Simulation summary

formula & symmetry & case & theory & result \\
\hline
LaNiPdAs$_{2}$ & I$\bar{4}$m2 & +1.5% biaxial (110) strain at constant perpendicular cell length & PBEsol+DMFT & maximum PM-phase persistent d-shell moment 0.061 μB; max. instantaneous d moment 0.977 μB; quasiparticle mass enhancement 1.198 \\
MgV$_{2}$Te$_{4}$ & C2/m & - & PBEsol+DMFT & maximum PM-phase persistent d-shell moment 2.265 μB; max. instantaneous d moment 2.695 μB \\